Calculated properties

Within PBEsol, Si: silicon with 1 Ge and 1 Sb added, and 3 Si removed, in charge state −1, structure 6b805d is found to have an energy from the start of -0.79 eV.

CsYZnTe3 in Cmcm was studied in r²SCAN+rVV10, where its magnetic moment equals 0.00 μB per atom.

Ga2ZrTeO8 in P2 was studied in DFT (r2SCAN), where its volume equals 10.8 Å³ per atom.

Within DD-RSH-CAM, with the vacuum from r²SCAN+rVV10, the (001) surface of ZrS2Cl2 in P-1 is found to have an ionisation energy by DD-RSH-CAM of 7.16 eV and an electron affinity by DD-RSH-CAM of 4.04 eV.